{"formula": "hexagonal CrNbS₄", "sg": "P6̄m2, No. 187", "case": "pressure: 2 GPa", "xc": "rVV10", "remark": "doubtful", "change in volume [%]": -3.764}
{"formula": "ScYO3", "sg": "P63/mmc", "case": "at 3 GPa", "xc": "DFT (PBE)", "change in volume [%]": -2.139}